DFT-PBEsol run on ordered AgGa0.5Al0.5Se2 (space group No. 121) finished: formation energy = -0.46 eV per atom
DFT-HSE06 run on RuPdZn2 (space group Fm-3m) finished: formation energy = -0.27 eV per atom
r²SCAN+D3(BJ)-ATM run on 2H-ScCuO2 (space group P63/mmc) finished: formation energy = -2.61 eV per atom
DFT-HSE06 run on ZrNi2Cu (space group I-4m2) (remark: doubtful: it includes the strain energy of another functional's geometry) finished: formation energy = -0.31 eV per atom
DFT-r2SCAN run on NbMo4Pt2Cu (space group P-4m2) finished: formation energy = -0.13 eV per atom
TPSS run on HfZrMo4 (space group F-43m) finished: formation energy = -0.13 eV per atom
OFR2 run on Ti2Re (space group No. 164) finished: formation energy = -0.34 eV per atom
DFT-r2SCAN run on NiMgGa (space group No. 38) finished: formation energy = -0.24 eV per atom